First-principles data

With DFT-LDA, we obtain for Hf0.25Zr0.75O2:Si (Pca2₁, Si on 6.25% of cation sites) (fully relaxed, one Zr23Hf7Si2O64 SQS, uniform shift-across (SA) switching path through Pbcm, O passing through the cation planes) (remark: the same calculation in r2SCAN+rVV10 missed its lab check; a more distorted form of the stress-free polar phase is lower; real films switch at far lower fields) an intrinsic coercive field from the path's steepest slope (forward) of 19.8 MV/cm and an intrinsic coercive field from the path's steepest slope (backward) of 19.6 MV/cm.
Calculations on vacancy-compensated Ga-doped Pca2₁ Hf0.5Zr0.5O2, Ga on 12.5% of cation sites and vacancies on 3.12% of O sites (ε = -2% (biaxial), (001) film, Hf14Zr14Ga4O62 SQS supercell, uniform P reversal, oxygen moving across the cation planes via a Pbcm structure) with GGA-PBEsol (remark: the same calculation in r2SCAN+rVV10 missed its lab check; includes an atom's hop to another site; real films switch at far lower fields) yield an intrinsic coercive field from the path's steepest slope (forward) of 13.4 MV/cm and an intrinsic coercive field from the path's steepest slope (backward) of 11.7 MV/cm.
With GGA-PBEsol, we obtain for polar orthorhombic (Pca21) ZrO2 with V on 6.25% of the cation sites and N on 3.12% of the anion sites (stress-free, one quasi-random Zr30V2O62N2 cell, uniform polarization reversal with oxygen crossing the cation planes, through Pbcm) (remark: the same calculation in r2SCAN+rVV10 missed its lab check; real films switch at far lower fields) an intrinsic coercive field from the path's steepest slope (forward) of 13.6 MV/cm and an intrinsic coercive field from the path's steepest slope (backward) of 13.5 MV/cm.
Calculations on Se-for-anion substituted Pca21 ZrO2, 3.12% of the anion sites (no applied stress, Zr32O62Se2 supercell, polarization reversed uniformly by way of the tetragonal phase) with GGA-PBEsol (remark: the same calculation in r2SCAN+rVV10 missed its lab check; the tetragonal structure is no minimum here, so the path may pass by others; real films switch at far lower fields) yield an intrinsic coercive field from the path's steepest slope (forward) of 12.5 MV/cm and an intrinsic coercive field from the path's steepest slope (backward) of 13.0 MV/cm.